compound  space group  case  theory  remark  result
the reaction CH3CH2CH3* → CH3CHCH3* + H* on N/Ti-terminated TiN(100)  -  -  harmonic transition-state theory on RPBE//rev-vdW-DF2  the reactant is unbound in this method, so this means little  log₁₀ of the forward rate constant k_f (s⁻¹) at 200 °C -6.1; log₁₀ of the forward rate constant k_f (s⁻¹) at 300 °C -3.0; log₁₀ of the forward rate constant k_f (s⁻¹) at 400 °C -0.8
Co at the Σ9 (221)[1-10] symmetric tilt grain boundary in fcc Cu  -  substituting for Cu, 1.3 solute atoms per nm²  LDA  the solute's site lies off the boundary plane  magnetic moment of the Co solute 1.01 Bohr magnetons
Ti_2/hydroxylated α-Al₂O₃(0001) with 15.3 μ-OH per nm²  -  lowest form found, including any reaction with the surface  PBEsol  the same calculation in r2SCAN+rVV10 missed its lab check; it reacts with the surface, and a lower structure may well be missing  energy per atom to break the cluster up completely into isolated adatoms on the surface 2.19 eV; ΔE per atom relative to bulk metal 2.12 eV; E_b/n relative to isolated gas-phase atoms (positive = bound) 3.70 eV
amorphous form of InGaZnO₄  -  O atom (bonded to 2 Ga and 1 Zn; 3.93 Å from the defect) at an O vacancy holding one H (charge +1; as H on metal; the missing O was bonded to 1 Ga and 3 Zn; nearest metals Zn at 1.8 Å, Zn at 1.9 Å, Zn at 2.6 Å, Ga at 3.0 Å and In at 3.4 Å)  r²SCAN  such values missed their lab check; a learned potential made the glass  ¹⁷O NMR quadrupolar coupling parameter C_Q 3.49 MHz; η_Q 0.70
NW₂  I4₁/amd  substitutional aluminum impurity at the nitrogen site (Al_N)  optB86b-vdW on r2SCAN geometries  not checked against measurements; the host's order may not be its lowest  solution energy of Al relative to bulk Al and N₂ 6.19 eV
trifluoroacetylacetone (enol) adsorbed on β-Si3N4(0001) with 6.0 NH2 and 6.0 NH per nm²  -  coverage 0.67 per nm², reacted: split into C5H4O2F3 (unbound) and H (on N), 1 O-H bond opened  ωB97M-V//r2SCAN+rVV10  not checked against measurements; other products may be lower  reactive chemisorption energy, gas-phase reference (negative = exothermic) -0.92 eV
TiO₂ in the rutile structure  -  (001) film at -0.5% biaxial strain, space group P42/mnm  r2SCAN+rVV10  not checked against measurements  O contribution to the valence band maximum 0.98; relative contribution of Ti orbitals to the CB edge 0.97
the aqueous oxidation of the Ge-Ge bond of GeH3-GeH3 (a cluster model of germanium) by HO2⁻  -  3 further explicit waters, etchant at 1 mol/L, one-step oxidation  LC-ωPBE-D3(BJ)/SMD//B3LYP-D4  this method missed its lab check; ωB97M-V's barriers for Ge and SiGe are far above those from measured etch rates  overall free-energy barrier ΔG‡ (25 °C, largest climb from the reactants or any earlier minimum) 150.5 kJ mol⁻¹; log10 k (Eyring, per bond, k in s⁻¹, 25 °C, 1 M etchant) -13.6
amorphous In-Ga-Zn oxide (In:Ga:Zn = 3:2:1)  -  O atom (bonded to 3 In and 1 Zn; 2.99 Å from the defect) at interstitial H (charge -1; as a hydroxyl; nearest metals Ga at 2.3 Å, Zn at 2.5 Å, Ga at 2.6 Å, In at 2.8 Å and In at 2.8 Å)  HSE06 on r2SCAN geometries  such values missed their lab check; a learned potential made the glass; metals trap two of the electrons, and in HSE06 such forms are almost never as stable as charge +1; includes a lasting rearrangement of the glass  ¹⁷O NMR quadrupolar coupling parameter C_Q -3.09 MHz
gas-phase reaction SnCl3(NH2) → SnCl2(NH2) + Cl  -  -  CCSD(T)//PBE0-D3(BJ)  -  enthalpy of bond dissociation at 298 K 350.1 kJ mol⁻¹
4H-CSi  -  tantalum interstitial defect (Taᵢ)  DD-RSH-CAM  a lower state may be missing; spin-orbit coupling matters here, and is left out; less sure for a partly filled d or f shell; a charge may not be stable; an unsure finite-size correction; this method missed its lab check  transition level ε(5+/4+) measured from the VBM 0.08 eV; transition level ε(5+/4+) measured down from the CBM 3.25 eV
CCN* → CN* + C* on Ni/Si-terminated NiSi(111)  -  -  r2SCAN+rVV10//rev-vdW-DF2  not checked against measurements; the surface itself rearranges  ΔE_rxn (species adsorbed separately) 0.80 eV